Within r2SCAN meta-GGA, an O atom (bonded to 1 In, 2 Ga and 1 Zn; 2.59 Å from the defect) at interstitial H (charge -1; as H on metal; nearest metals Zn at 1.6 Å, Zn at 1.7 Å, In at 3.2 Å, In at 3.2 Å and Ga at 3.3 Å) in InGaZnO4 with an amorphous structure (remark: not checked against measurements; a learned potential made the glass; usually not the lowest form at this charge; without the cell's charged background, about 0.2 eV higher per unit of positive charge; with the core hole its sign may differ) is found to have an initial-state contribution to the O 1s binding energy shift from the average over O atoms in the defect-free film of 0.12 eV and an initial-state chemical shift of the O 1s XPS binding energy from the same atom's defect-free value of -0.15 eV.